First-principles data

- reduced-density amorphous InGaZnO₄ (ρ = 4.75 g cm⁻³), Zn atom (neighbours O at 1.90, 1.91 and 1.97 Å; H at 1.78 Å; nearest metal Zn at 2.78 Å; 1.78 Å from the defect) at an O vacancy holding one H (charge +1; as H on metal; the missing O was bonded to 1 In and 3 Zn; nearest metals Zn at 1.9 Å, In at 1.9 Å, Zn at 2.0 Å, Zn at 3.1 Å and Zn at 3.2 Å): r2SCAN ΔSCF (remark: not checked against measurements; a learned potential made the glass; without the cell's charged background, about 0.2 eV higher per unit of positive charge) core-level Zn 2p binding-energy shift (relative to its element's mean in the defect-free film) -0.02 eV